DFT results

compound; system; theory; remark; ¹⁷O isotropic hyperfine coupling constant [MHz]; ¹⁷O hyperfine coupling Axx (smallest-magnitude principal value) [MHz]; intermediate-magnitude ¹⁷O A-tensor principal component [MHz]; ¹⁷O hyperfine coupling Azz (largest-magnitude principal value) [MHz]
a-InGaZnO4 model prepared by cooling at 270 K/ps; "O atom (neighbours Ga at 1.89 Å (which has 4 O), Zn at 1.95 Å (3 O), Zn at 2.08 Å (4 O), In at 2.20 Å (6 O); 2.5 Å from the defect) at interstitial H (charge 0; as H on metal; nearest metals Zn at 1.7 Å, Zn at 1.9 Å, In at 2.7 Å, Ga at 2.9 Å and Ga at 3.1 Å)"; LAK on r²SCAN geometries; "a learned potential made the glass; the structure isn't a minimum in HSE06; this form is never the stable one in HSE06"; -11.6; -2.5; -2.6; -29.7